First-principles data

- CuSbN2 (space group #122): r2SCAN (remark: metallic, and in good metals electrons carry most of the heat; the lattice part leaves out scattering by electrons, so may be too high) minimum optical phonon frequency ω_min at the Γ point (imaginary modes negative) 73.82 cm^-1, κ_l,avg (300 K) 3.606 W/m·K, 300 K lattice thermal conductivity (LTC) transverse to the c axis 3.350 W/m·K, c-axis lattice thermal conductivity at 300 K 4.118 W/m·K, mean κ_lat of the monoisotopic crystal at T = 300 K 3.615 W/m·K
- intermetallic NiCuSn4 (space group #123): HSE12s K_0 78 GPa
- intermetallic BaLaGa4 (space group #191): r2SCAN DOS near E_F (about ±0.2 eV) 0.418 states/eV per atom, polarization-averaged intraband plasma energy 2.455 eV, unscreened plasma energy in the basal plane 2.978 eV, Drude plasma energy ħω_p along the c axis 0.587 eV, orientationally averaged ρλ figure of merit 40.08 10⁻¹⁶ Ω m², resistivity–mean free path product in the basal plane 27.34 10⁻¹⁶ Ω m²
- indium manganese gallium fluoride (InMnGaF6) (space group #149), ε_biax = +1.5% in the (0001) plane: PBEsol (remark: without LO-TO splitting) highest optical phonon frequency at Γ 481 cm^-1
- cobalt zinc telluride (CoZn3Te4) (space group #111): PBEsol Debye temperature derived from elastic moduli 219.7 K
- ordered In0.8Ga0.2As (space group #160): rVV10 (remark: doubtful: it includes the strain energy of another functional's geometry) formation enthalpy -0.2 eV atom⁻¹
- InSBr (space group #156): HSE06+D3(BJ) (remark: doubtful: it includes the strain energy of another functional's geometry) formation enthalpy -1.0 eV atom⁻¹
- Hg7Se5Te2 (space group #160): r2SCAN (remark: without LO-TO splitting) highest optical phonon frequency at Γ 171 cm^-1
- Mg3ZnO4 (space group Pmm2): PBEsol theoretical smallest valence-to-conduction band gap at the same k-point 2.792 eV
- intermetallic Nb5W2 (space group #166): HSE06 DOS near E_F (about ±0.2 eV) 0.819 states/eV per atom
- cadmium sulfide (CdS) (space group #160), ε_biax = +1.5% in the (0001) plane: MACE-MPA-0 (machine-learned potential) minimum optical phonon frequency ω_min at the Γ point (imaginary modes negative) 28.18 cm^-1
- Pb3Si3Ge2 (space group #25): PBEsol mean atomic volume 27 Å^3/atom
- SrCdO2 (space group R-3m): vdW-DF-cx mean atomic volume 15 Å^3/atom
- intermetallic SrAgIn (space group #44), ε_biax = -1.5% in the (001) plane: PBEsol DOS near E_F (about ±0.2 eV) 0.594 states/eV per atom, elastic strain energy 2.751 meV/atom, mean biaxial stress (tension positive) -1.039 GPa
- intermetallic Nb3Ga2 (space group #127): PBEsol formation enthalpy -0.4 eV atom⁻¹
- Hg6S2TeSe3 (space group #1): r2SCAN+rVV10 formation enthalpy -0.2 eV atom⁻¹